Compound  Symmetry  System  Theory  Result
CdZn2S3  Cm  -  DD-RSH-CAM  calculated widest gap near the Fermi level 3.484 eV; calculated gap between filled and empty levels 3.484 eV
orthorhombic Sc4As3Te  Cmmm  P atom occupying a Te lattice site, 1 of 4 replaced  DFT (PBEsol)  density of states within about 0.4 eV of the Fermi level 0.248 states/eV per atom
TiF  -  Cl atom occupying a F lattice site in a sheet, 1 of 18 replaced  HISS  work function 3.83 eV
monoclinic Ga2Sc3AlN4P2  Cm  -  DFT (r2SCAN)  density 3.675 g/cm³; mean distance to the nearest neighbour 2.051 Å; lattice constant a 19.01 Å; lattice constant b 3.589 Å; lattice constant c 5.557 Å; β of the conventional cell 91.97 °